DFT results

With DFT (r2SCAN), we obtain for Hf₁₅B₃CN₁₁ (#8) a lattice parameter a of 10.29 Å, a b of 13.72 Å and a lattice parameter c of 7.272 Å. With DFT (PBEsol), we obtain for a silver dopant on a nickel site (Ag_{Ni}) (site 2 of 4) in Pd₃Ni₇ (#187) (4.76% Ag substitution) a lattice parameter a of 2.594 Å, a lattice parameter c of 20.73 Å, an average bond length at the dopant site (12 nearest neighbors) of 2.583 Å and a volume change per atom of 1.692 %. Calculations on a molybdenum dopant on a tantalum site (Mo_{Ta}) in TaIrSi (#62) (1/8 substitution) with DFT (r2SCAN) yield a lattice parameter a of 6.387 Å, a b of 3.779 Å, a lattice parameter c of 7.261 Å, an average bond length at the dopant site (15 nearest neighbors) of 2.936 Å and a volume change per atom of -0.453 %. With DFT (PBEsol), we obtain for a rubidium dopant on a cesium site (Rb_{Cs}) in CsFeF₄ (#57) (1/4 substitution) (remark: not the ground state) a lattice parameter a of 6.394 Å, a b of 7.774 Å, a lattice parameter c of 7.826 Å, an average bond length at the dopant site (11 nearest neighbors) of 3.143 Å and a volume change per atom of -2.005 %.